Simulation summary

PET-OMAD-S (machine-learned potential) run on cubic HfAgCuIn (F-43m) (remark: without LO-TO splitting) finished: maximum zone-center phonon frequency (no LO-TO splitting) = 155 cm^-1
SevenNet-0+D3(BJ) (machine-learned potential) run on orthorhombic AuGaSe2 (Pna2_1) (remark: without LO-TO splitting) finished: maximum zone-center phonon frequency (no LO-TO splitting) = 245 cm^-1
PET-OMAD-S (machine-learned potential) run on monoclinic Sc2Pd3Au4 (C2/m) (remark: without LO-TO splitting) finished: maximum zone-center phonon frequency (no LO-TO splitting) = 226 cm^-1
DFT (PBEsol) run on monoclinic Li2BrI (Cm) (remark: without LO-TO splitting) finished: maximum zone-center phonon frequency (no LO-TO splitting) = 348 cm^-1
PET-OMat-S (machine-learned potential) run on monoclinic Co2Cu5 (C2/m) (remark: without LO-TO splitting) finished: maximum zone-center phonon frequency (no LO-TO splitting) = 260 cm^-1
DFT (PBEsol) run on monoclinic Ba2Hf3O8 (C2/m) (remark: without LO-TO splitting) finished: maximum zone-center phonon frequency (no LO-TO splitting) = 661 cm^-1
MACE-MPA-0 (machine-learned potential) run on Zr4N5 (I4/m) (remark: without LO-TO splitting) finished: maximum zone-center phonon frequency (no LO-TO splitting) = 525 cm^-1
DFT (PBEsol) run on hexagonal Sc4C2SSe (P-6m2) (remark: without LO-TO splitting) finished: maximum zone-center phonon frequency (no LO-TO splitting) = 580 cm^-1
PET-OMat-S (machine-learned potential) run on trigonal Sc3HfC2S2 (P3m1) (remark: without LO-TO splitting) finished: maximum zone-center phonon frequency (no LO-TO splitting) = 543 cm^-1
PET-OMat-S (machine-learned potential) run on tetragonal Ti4RuCoCu2 (P4mm) (remark: without LO-TO splitting) finished: maximum zone-center phonon frequency (no LO-TO splitting) = 311 cm^-1
SevenNet-l3i5 (machine-learned potential) run on cubic Nb2MoCo (Fm-3m) (remark: without LO-TO splitting) finished: maximum zone-center phonon frequency (no LO-TO splitting) = 131 cm^-1
PET-OMAD-S (machine-learned potential) run on rhombohedral BaLa3 (R-3m) (remark: without LO-TO splitting) finished: maximum zone-center phonon frequency (no LO-TO splitting) = 56 cm^-1